DFT results

formula; system; method; remark; E(+4/+2) − E_v, m-HfO2 [eV]
interstitial Hf near the interface of monoclinic HfO2(001) on amorphous SiO2; 1.1 Å into the amorphous SiO2 from interface 2, bonded to 5 O at charge +4, bonded to 6 O at charge -2; HISS; "one site in one model; includes a wider rearrangement of the stack; the defect moves or rebonds away from this site; not converged with the cell's size; the same calculation in HSE06 missed its lab check"; 3.79